Within DFT-r2SCAN, interstitial O in AuAl2 [Fm-3m] (most stable site, O next to 2 Al, O taken from O2 gas) (remark: not checked against measurements) is found to have a solution energy E_sol excluding zero-point energy of -1.86 eV and an E_sol (with ZPE) of -1.83 eV.
One NO molecule in SiO2 in non-crystalline form (lowest-energy site in one cell, centered 3.19 Å from the nearest atom of the pristine glass, shortest contact N–O 2.97 Å) was studied in r²SCAN+rVV10 (remark: not checked against measurements; a learned potential made the glass; the search can miss sites where the gas takes an electron or reacts), where its gas insertion energy E_ins (w.r.t. the free gas, negative for binding) equals -0.34 eV and its zero-point energy (ZPE) contribution to the energy of solution equals 0.02 eV.
Within PBEsol on r²SCAN geometries, amorphous Ta4N with one added Ag atom (geometry-optimized from the largest cavities, site average) (remark: not checked against measurements; a learned potential made the glass) is found to have an insertion energy relative to bulk Ag of 0.85 eV.
Cl at a vacancy trap on the Ni sublattice of nickel silicide (NiSi) [Pnma] (Cl coordination: 5 Ni + 1 Si, one Si shifted from Si site to Ni site, includes vacancy creation, reference states: gaseous Cl2 for Cl, pure element for removed Ni) was studied in PBEsol on rescaled r²SCAN geometries (remark: not checked against measurements), where its solution energy E_sol excluding zero-point energy equals 4.59 eV and its ZPE-corrected solution energy (ZPE from r2SCAN) equals 4.62 eV.
Within DFT-r2SCAN, amorphous LaAlO3 with one added Ru atom (total charge +3, EF halfway between the band edges, sample mean over cells with the metal at each cell's lowest-energy site) (remark: not checked against measurements; a learned potential made the glass) is found to have an insertion energy relative to bulk Ru of 3.24 eV and an insertion energy relative to an isolated Ru atom of -3.03 eV.
Cl at a vacancy trap on the Co sublattice of intermetallic CoAl [Pm-3m] (Cl coordinated by 8 Al and 5 Co, vacancy formation energy included, Cl from HCl releasing H2, removed Co referenced to elemental Co) was studied in PBEsol on rescaled r²SCAN geometries (remark: not checked against measurements; run without spin, though r2SCAN would give the crystal moments), where its solution energy E_sol excluding zero-point energy equals 5.00 eV and its ZPE-corrected solution energy (ZPE from r2SCAN) equals 4.99 eV.
amorphous Ru46W28N26 with one added Ru atom (geometry-optimized from the largest cavities, site average) was studied in DFT-r2SCAN (remark: not checked against measurements; a learned potential made the glass; the glass settled further at some sites), where its insertion energy relative to bulk Ru equals 0.85 eV.
A Sn atom occupying a Ni lattice site in intermetallic NiAl [Pm-3m] was studied in optB86b-vdW on r²SCAN geometries (remark: not checked against measurements), where its solution energy of Sn relative to bulk Sn and bulk Ni equals 3.54 eV.
Within rev-vdW-DF2 on r²SCAN+rVV10 geometries, one triplet O2 molecule in HfSiO4 in non-crystalline form (energetically preferred site in one glass model, centered 3.04 Å from the nearest atom of the unperturbed network, closest approach O–O at 2.94 Å) (remark: not checked against measurements; a learned potential made the glass; the search can miss sites where the gas takes an electron or reacts) is found to have a gas insertion energy E_ins (w.r.t. the free gas, negative for binding) of -0.27 eV.
Within DFT-r2SCAN, a Ga atom occupying an Al lattice site in intermetallic CuAl2 [I4/mcm] (remark: not checked against measurements) is found to have a solution energy of Ga relative to bulk Ga and bulk Al of 0.23 eV.
A Ni atom occupying a N lattice site in titanium nitride (Ti2N) [P4_2/mnm] was studied in optB86b-vdW on r²SCAN geometries (remark: not checked against measurements), where its Ni impurity formation energy, referenced to bulk Ni and N2 equals 6.26 eV.
One CH4 molecule in carbon-doped oxide (SiCOH) with two CH3 for every three Si (amorphous Si27C18O45H54 model) (energetically preferred site in one glass model, centered 1.04 Å from the nearest atom of the unperturbed network, closest approach H–H at 2.46 Å) was studied in rev-vdW-DF2 on r²SCAN+rVV10 geometries (remark: not checked against measurements; the glass is a bond-switching model), where its gas insertion energy E_ins (w.r.t. the free gas, negative for binding) equals -0.18 eV.
A Mo atom occupying an Al lattice site in intermetallic TiAl3 [I4/mmm] (energetically preferred inequivalent site, rich-limit μ set by the bulk elements or by vacancies forming spontaneously, secondary compounds excluded) was studied in RPBE on r²SCAN geometries (remark: not checked against measurements), where its defect formation energy of dissolved Mo, Ti-rich chemical potentials, bulk Mo reference equals 0.39 eV and its defect formation energy of dissolved Mo, Al-rich chemical potentials, bulk Mo reference equals 0.91 eV.
H at a vacancy trap on the Si sublattice of titanium silicide (TiSi2) [Cmcm] (lowest-energy Si site, H coordinated by 3 Ti and 3 Si, vacancy formation energy included, H referenced to H2 gas and Si to the pure element) was studied in PBEsol on rescaled r²SCAN geometries (remark: not checked against measurements), where its solution energy E_sol excluding zero-point energy equals 0.99 eV and its ZPE-corrected solution energy (ZPE from r2SCAN) equals 1.00 eV.
Within optB86b-vdW on r²SCAN geometries, a Co interstitial defect in molybdenum nitride (Mo2N) [I4_1/amd] (remark: not checked against measurements; the host's order may not be its lowest; the perfect host can distort, which makes this less sure; a lower, rearranged form of the interstitial may be missing) is found to have an E_sol(Co) vs. bulk Co of 2.37 eV.
One CH4 molecule in organosilicate glass (SiCOH) with one methyl group to three Si (modelled as Si30C10O55H30) (at one cell's lowest site, centred 2.55 Å from the nearest atom of the undisturbed glass, closest contact H to H 2.41 Å) was studied in PBE0-D3(BJ) on r²SCAN+rVV10 geometries (remark: not checked against measurements; the glass is a bond-switching model), where its gas insertion energy E_ins (w.r.t. the free gas, negative for binding) equals -0.29 eV.